DFT results

## tetragonal Co4 In5 Ni1(110) in No. 123, 8.7 Å thick
HSE12 results
remark: doubtful
electron work function: 4.15 eV

## tetragonal Ba4 Bi1 O1 P1(100) in No. 107, 7.7 Å thick
PBEsol results
electron work function: 2.57 eV

## tetragonal As3 Y2 Zr1(110) in No. 139, 5.6 Å thick
HSE06 results
electron work function: 3.42 eV

## rhombohedral Cu1 Ga1 La1 Ni1(112̄0) in No. 160, 6.3 Å thick
MS-B86bl results
electron work function: 3.29 eV

## hexagonal B4 Ca1 V1(112̄0) in No. 191, 6.1 Å thick
PBEsol results
electron work function: 3.64 eV

## monoclinic Bi1 Se5 Y6(010) in No. 12, 12.3 Å thick
PBEsol results
electron work function: 2.84 eV

## Y3C in Immm, (010) surface, 9.9 Å film
PBEsol results
electron work function: 2.78 eV

## Fe2PdAl2B2 in Cmmm, (100) surface, 5.8 Å film
HSE06 results
remark: doubtful
electron work function: 4.27 eV

## orthorhombic CaFeO₃(100), 7.9 Å thick
PBEsol results
electron work function: 5.52 eV

## tetragonal Bi1 Pd5 Se2 in No. 139, ultrathin sheet, 1-layer slab
r²SCAN-L results
electron work function: 4.69 eV

## Zr3CoGe2 in Pnma, (100) surface, 16.0 Å film
PBEsol results
electron work function: 4.09 eV

## hexagonal N4 Nb1 W2 Zr1(112̄0) in No. 187, 7.3 Å thick
rMS-RPBEl results
electron work function: 3.78 eV

## orthorhombic Ag1 In5 La6(010) in No. 65, 8.2 Å thick
r²SCAN results
electron work function: 3.45 eV

## Se1 Te1 W1, gallium at the tungsten position (Ga_W) in a sheet, 25% Ga doping
PBEsol results
remark: doubtful
electron work function: 5.07 eV

## VIr2Al8 in Immm, (001) surface, 11.1 Å film
r²SCAN results
electron work function: 4.67 eV

## rhombohedral C1 Rh1 Ti2(112̄0) in No. 166, 5.9 Å thick
r²SCAN results
electron work function: 3.52 eV

## rhombohedral Ru4 Ti3 Zn1(112̄0) in No. 166, 6.4 Å thick
HSE06 results
electron work function: 4.58 eV

## tetragonal Ge2 Ti2 V1(101) in No. 127, 9.3 Å thick
HSE06 results
electron work function: 4.13 eV

## rhombohedral C1 F3 Sc3 in No. 148, ultrathin sheet, number of layers: 2
r²SCAN+D3(BJ) results
electron work function: 3.24 eV

## tetragonal Al3 V5(100) in No. 139, 7.3 Å thick
HSE06 results
electron work function: 4.54 eV

## TiV2, (10-10) film, about 13 Å thick
HSEsol results
electron work function: 4.16 eV

## rhombohedral Al1 Ba2 Zn1(112̄0) in No. 160, 6.7 Å thick
HSE06 results
electron work function: 2.64 eV

## La3RuIn, (10-10) film, about 13 Å thick (on the ordered crystal's own axes)
r²SCAN results
electron work function: 2.93 eV

## tetragonal Ge2 Hf2 Pd1(100) in No. 127, 9.8 Å thick
PBEsol results
electron work function: 3.70 eV

## hexagonal Al3 Pd2 Sc3 Si1(101̄0) in No. 189, 12.2 Å thick
WC results
electron work function: 3.11 eV

## Lu1 Sn2, (001)-oriented film, slab thickness of about 8 Å
PBEsol results
electron work function: 4.00 eV

## orthorhombic Ca1 Ga2 Ni1(001) in No. 63, 17.2 Å thick
r²SCAN results
electron work function: 4.16 eV

## tetragonal Au4 Sc1(001) in No. 87, 6.0 Å thick
r²SCAN results
electron work function: 4.26 eV

## HfPd2Cu, (100) film, about 8 Å thick ({110} on the underlying tetragonal axes), with Ni for the outermost Cu
r²SCAN results
electron work function: 4.31 eV

## orthorhombic Ca1 In2 Ir1(001) in No. 63, 8.0 Å thick
GAM results
electron work function: 3.61 eV

## Mg1 Ni2 Zr1, (110)-oriented film, about 9 Å thick, with aluminum in place of the outermost magnesium
r²SCAN results
electron work function: 3.86 eV

## HfTa5W6 in Immm, (001) surface, 6.8 Å film
PBEsol results
electron work function: 4.90 eV